First-principles data

amorphous In-Ga-Zn oxide (In:Ga:Zn = 1:1:2), In atom (bonded to 5 O; to 6 O without the defect; 3.28 Å from the defect) at an O vacancy (charge +2; the missing O was bonded to 2 In and 2 Zn; nearest metals Zn at 1.7 Å, In at 2.6 Å, Ga at 3.0 Å, Zn at 3.1 Å and Zn at 3.2 Å)
functional: DFT (r2SCAN)
remark: such values missed their lab check, which had only other elements; a learned potential made the glass; includes a lasting rearrangement of the glass
¹¹⁵In quadrupolar coupling constant C_Q: 191 MHz
electric-field-gradient (EFG) asymmetry η: 0.51